Computed values

rock-salt YbS (Fm-3m) by LAK => TO(Γ) frequency 212 cm^-1; vs observed: zone-centre TO phonon = 199 cm⁻¹ (IR)
hexagonal tricesium arsenide (Cs3As) (No. 185) by r²SCAN0 => calculated E_g^dir 1.33 eV